Calculated properties

La8C3N (space group P6_3mc); r2SCAN; V/N 26.3 Å3/atom
Nb12RhPt3 (space group Pmmm); r2SCAN; interband contribution to ε2 at 0.5 eV 119; interband contribution to ε2 at 0.75 eV 89; interband contribution to ε2 at 1 eV 62; interband contribution to ε2 at 1.25 eV 51; interband contribution to ε2 at 1.5 eV 50; interband contribution to ε2 at 2 eV 35
HgRb2I2F2 (space group I4/mmm); r2SCAN+rVV10; valence-band hole effective mass within the ab plane 2.4 m₀; c-axis hole mass mh,c 9.7 m₀
SnHfCaSrO6 (space group F-43m); r2SCAN; computed Eg^dir (with SOC) 4.66 eV
C13H9BF2N2S (space group Cc); HSE06; computed band gap 2.31 eV
yttrium oxysulfate (Y2O2(SO4)) (space group C2/c); r2SCAN; density-of-states mass of conduction electrons 1.3 m₀; Nc at 300 K 3.7e+19 cm⁻³; splitting between the lowest and second-lowest conduction bands 0.54 eV; mh* 2.6 m₀; mh* (DOS) 13 m₀; VB effective density of states at 300 K 1.1e+21 cm⁻³
La3SiN4F (space group Pnma); r2SCAN; modulus of rigidity 65.4 GPa; Young's modulus 169 GPa; ν 0.29; density 6.51 g/cm^3; bulk modulus under hydrostatic loading 134 GPa; universal anisotropic index 0.26
angelellite (Fe4O11As2) (space group P-1); r2SCAN+U shifted to the HSE06 gap; n at 589 nm along the indicatrix axis 13° from the crystallographic c axis 2.09; refractive index nearly perpendicular to (100) at a wavelength of 589 nm 2.13; refractive index at 589 nm in a direction 10° from the b axis 2.22
GaCrTeO6 (space group P42nm); r2SCAN+U; Vzz(Ga) -1.85 ×10²¹ V/m²; η of the EFG at Ga 0.68; magnitude of the Ga quadrupole coupling constant 7.64 MHz; position of the highest-frequency peak in the gallium NQR spectrum 4.11 MHz; Vzz(Cr) 1.21 ×10²¹ V/m²; η of the EFG at Cr 0.24
Ce3CmZr4O14 (space group R-3m); r2SCAN+U; ΔHf -3.85 eV atom⁻¹
americium(II) iodide (AmI2) (space group P2_1/c); r2SCAN+rVV10; bulk modulus K 20 GPa
RuVB (space group P-62m); r2SCAN (remark: metallic, and in good metals electrons carry most of the heat); Pugh's ratio B/G 1.71; longitudinal sound velocity 7.91 km s⁻¹; transverse acoustic velocity 4.53 km s⁻¹; average sound velocity 5.04 km s⁻¹; Debye temperature TD 680 K; κph,min 1.9 W/m·K
HgNaCsSe (space group P4/nmm); r2SCAN+rVV10; DOS(EF) (with SOC) 0.08 per eV per atom
telluronevskite (Bi3TeSe2) (space group P-3m1); r2SCAN+rVV10; interband contribution to ε2 at 3 eV 29; interband contribution to ε2 at 5 eV 3.0
WBi2Ba3O9 (space group P-3c1); r2SCAN; NN W–O separation 1.93 Å; NN Bi–O separation 2.21 Å; NN Ba–O separation 2.66 Å
GaBiNa2Br6 (space group R3); HSE06; computed band gap 2.76 eV
PtNb2Si2 (space group C2/m); r2SCAN; average interband ε₂ between 800 and 2500 nm 41
Cr2S2BrCl (space group Pmm2); HSE06; computed smallest direct gap 1.81 eV
V4Cu3O12 (space group Cm); r2SCAN+U; NN V–O separation 1.74 Å; NN Cu–O separation 1.94 Å
Na3I2Br (space group I4/mmm); r2SCAN+rVV10; mn* parallel to the (001) plane 0.31 m₀; c-axis electron effective mass 0.30 m₀
SrCaAu (space group I4mm); r2SCAN; Au 5d orbital occupancy per atom 9.9; Au 5d-band center vs. EF (occupied states) -4.67 eV
La4Sb2AsS (space group P2/m); r2SCAN+rVV10; Sb 5p-band center vs. EF (occupied states) -2.14 eV; As 4s orbital occupancy per atom 1.5; As 4s-band center vs. EF (occupied states) -10.47 eV; As 4p orbital occupancy per atom 3.8; As 4p-band center vs. EF (occupied states) -2.51 eV; S 3p orbital occupancy per atom 4.6
PtRh3Si2 (space group Pmc2_1); r2SCAN; real part ε1 of the complex permittivity for 633 nm light 0.89; imaginary part of the relative permittivity at 633 nm 20
Mn2Ba2Sb2O (space group P6_3/mmc); r2SCAN+rVV10; Ba 5p orbital occupancy per atom 6.0; occupied Ba 5p band centre relative to the VBM -12.95 eV; Mn 3d orbital occupancy per atom 5.4; occupied Mn 3d band centre relative to the VBM -2.87 eV; Sb 5s orbital occupancy per atom 1.7; occupied Sb 5s band centre relative to the VBM -8.48 eV